Computed values

Task: estimate the PET-OMAD-S (machine-learned potential) result for Hg5SSe2Te2 (R3m, #160).
Answer: lowest optical phonon frequency at Γ (imaginary shown as negative) 13.87 cm⁻¹

Task: estimate the PET-OMat-S+D3(BJ) (machine-learned potential) result for Pb3HgS3Se (Pm).
Answer: lowest optical phonon frequency at Γ (imaginary shown as negative) -25.42 cm⁻¹

Task: estimate the SevenNet-l3i5 (machine-learned potential) result for ScTaO4 (Cmmm, #65).
Answer: lowest optical phonon frequency at Γ (imaginary shown as negative) 15.71 cm⁻¹

Q: What does MACE-MPA-0 (machine-learned potential) give for Pb6CdSe7 (R-3m, #166)?
A: The lowest optical phonon frequency at Γ (imaginary shown as negative) is 21.42 cm⁻¹.

Task: estimate the DFT (PBEsol) result for RhAl3 (Pm-3m, #221).
Answer: lowest optical phonon frequency at Γ (imaginary shown as negative) 138.2 cm⁻¹

Q: What does DFT (PBE) give for ZnGeN2 (R3m, #160)?
A: The lowest optical phonon frequency at Γ (imaginary shown as negative) is 121.0 cm⁻¹.

Q: What does DFT (PBEsol) give for Ga3PAs2 (I-4m2, #119)?
A: The lowest optical phonon frequency at Γ (imaginary shown as negative) is 70.63 cm⁻¹.

Q: What does PET-OMAD-S (machine-learned potential) give for Y5GaN6 (P-6m2, #187)?
A: The lowest optical phonon frequency at Γ (imaginary shown as negative) is 88.00 cm⁻¹.

Q: What does PET-OMAD-S (machine-learned potential) give for a two-dimensional crystal of InS?
A: The lowest optical phonon frequency at Γ (imaginary shown as negative) is 32.44 cm⁻¹.

Q: What does SevenNet-l3i5+D3(BJ) (machine-learned potential) give for Ga5Al3P4As4 (Cm, #8)?
A: The lowest optical phonon frequency at Γ (imaginary shown as negative) is 59.75 cm⁻¹.

Q: What does rigid-ion Morse (force field) give for ordered Mg0.5Zn0.5O (Cmmm, #65) (biaxially strained by +0.8% in the (001) plane)?
A: The lowest optical phonon frequency at Γ (imaginary shown as negative) is 64.19 cm⁻¹.

Q: What does DFT (PBEsol) give for YLu3Ni4Sb4 (P-43m, #215)?
A: The lowest optical phonon frequency at Γ (imaginary shown as negative) is 86.16 cm⁻¹.

Q: What does DFT (PBE) give for PbSnSeTe (R3m, #160)?
A: The lowest optical phonon frequency at Γ (imaginary shown as negative) is 21.38 cm⁻¹.

Task: estimate the PET-OMAD-S (machine-learned potential) result for a sheet of ZnGeBr6.
Answer: lowest optical phonon frequency at Γ (imaginary shown as negative) 53.54 cm⁻¹

Task: estimate the DFT (r2SCAN) result for LiInOTe (Pmm2, #25) (remark: doubtful: it relaxed to a cell whose proportions differ from the given one's by over 8%).
Answer: lowest optical phonon frequency at Γ (imaginary shown as negative) 58.95 cm⁻¹

Q: What does RPBE give for ordered InP0.5Sb0.5 (P3m1, #156)?
A: The lowest optical phonon frequency at Γ (imaginary shown as negative) is 40.09 cm⁻¹.

Task: estimate the PET-OMAD-S (machine-learned potential) result for CdI2-type PdTe2 (applied [1-100]–[0001] shear of +1.12%).
Answer: lowest optical phonon frequency at Γ (imaginary shown as negative) 70.30 cm⁻¹

Q: What does MACE-MPA-0 (machine-learned potential) give for PdNi3SiGe3 (Pm, #6)?
A: The lowest optical phonon frequency at Γ (imaginary shown as negative) is 95.81 cm⁻¹.

Q: What does DFT (PBE) give for Hf2Cd (I4/mmm, #139)?
A: The lowest optical phonon frequency at Γ (imaginary shown as negative) is 82.09 cm⁻¹.

Q: What does DFT (PBEsol) give for Ba4Zr3SnO12 (P4/mmm) (-2% biaxial strain in the (001) plane)?
A: The lowest optical phonon frequency at Γ (imaginary shown as negative) is 63.47 cm⁻¹.

Q: What does GFN1-xTB (tight binding) give for In5BP6 (Cm, #8)?
A: The lowest optical phonon frequency at Γ (imaginary shown as negative) is 48.64 cm⁻¹.

Task: estimate the DFT (PBE) result for RbO3Cl (R3m, #160) (uniaxial strain ∥ [1-100]: +1.6%, transverse dimensions constant).
Answer: lowest optical phonon frequency at Γ (imaginary shown as negative) 67.68 cm⁻¹, ⟨ε_∞⟩ 2.276 and directionally averaged long-wavelength refractive index 1.509
As measured, unstrained RbO3Cl (R3m) has a refractive index of 1.484 (at 589 nm, along c).

Task: estimate the PET-OMat-S (machine-learned potential) result for HfTiS2Se2 (C2, #5).
Answer: lowest optical phonon frequency at Γ (imaginary shown as negative) 42.60 cm⁻¹

Task: estimate the PBE+D3(BJ) result for InGa3TeSe3 (P3m1, #156) (+2% strain applied along the [11-20] axis).
Answer: lowest optical phonon frequency at Γ (imaginary shown as negative) 17.17 cm⁻¹